r²SCAN gives BaY2Si2O7F2 in P-1 a C44 of 53.9 GPa, a C55 of 80.9 GPa, a C66 of 50.0 GPa, a C14 of -5.6 GPa, a C15 of -4.7 GPa and a C16 of -28.4 GPa.
r2SCAN+rVV10 gives MgY2Te4 in Fd-3m, #227 a C11 of 57.5 GPa, a C12 of 38.4 GPa and a C44 of 19.2 GPa.